First-principles data

Crystal  Space group  Theory  Remark  Calculated band-gap energy [eV]
ZnCd2C3N6  C2/m, No. 12  DD-r2SCANH  -  4.5
CoFI  P21/m, No. 11  rVV10  -  0.0
Hg3Mg3S5Te  P3m1  r2SCAN0  -  1.0
BaCuO2  Cmcm, No. 63  HSE  doubtful: a missing or small moment may come from starting with too little spin, or none  0.0